{"formula": "α-cristobalite SiO2(101) with 4.9 single silanols per nm²", "case": "band of the rock of CH3 bonded to C (the highest in wavenumber of 3 such; one mode per cell) at the reacting site after the step O-HfCl3* + iPrOH → O-HfCl2(OiPr)* + HCl (earlier: HfCl4 binds at O-H and loses Cl as HCl), 1.6 nm² cell", "xc": "DFT (PBEsol)", "remark": "not checked against measurements; another conformer than in r2SCAN+rVV10; the product may have lower forms", "IR intensity per cell from the dynamic dipole normal to the surface [km/mol]": 9.6}
{"formula": "otherwise H-terminated Si(001)-2×1", "case": "band of the bend of SiH bonded to three Si (2 modes per cell) at the reacting site after the step H2O(g) → OH* + H* (at the two atoms of one dimer (bare Si and bare Ge)), 2.4 nm² cell", "xc": "rev-vdW-DF2", "remark": "not checked against measurements; the product may have lower forms", "IR intensity per cell from the dynamic dipole normal to the surface [km/mol]": 0.1}
{"formula": "β-Si3N4(0001) with 6.0 NH2 and 6.0 NH per nm²", "case": "band of the N-H stretch of hydrogen-bonded NH2 bonded to Hf and Si (the lower in wavenumber of 2 such; one mode per cell) at the reacting site before the step N-HfCl2(NH2)* + NH3 → N-HfCl(NH2)2* + HCl (earlier: HfCl4 binds at N-H and loses Cl as HCl, then NH3 replaces the grafted group's Cl with NH2, releasing HCl), 1.5 nm² cell", "xc": "DFT (PBEsol)", "remark": "not checked against measurements; rough, from few k-points", "IR intensity per cell summed over both in-plane directions [km/mol]": 560}
{"formula": "amorphous InGaZnO4 surface model (OH coverage = 6.9 nm⁻²)", "case": "band of the Ga-O stretch of OH bonded to Ga (one mode per cell) at the reacting site before the step O-H* + O-SiH2(NEt2)* → (O)2SiH2* + HNEt2 (earlier: SiH2(NEt2)2 binds at O-H and loses NEt2 as HNEt2), 1.2 nm² cell", "xc": "DFT (PBEsol)", "remark": "not checked against measurements; one small patch, and a learned potential made the glass; rough, from few k-points", "IR intensity per cell summed over both in-plane directions [km/mol]": 190}